First-principles data

Within r²SCAN, the (1 0 0) face of cubic La₃Pd₃O₁₁ (lanthanum palladium oxide) (Pn3̄, no. 201) is found to have a surface energy per unit area of 1.29 J/m².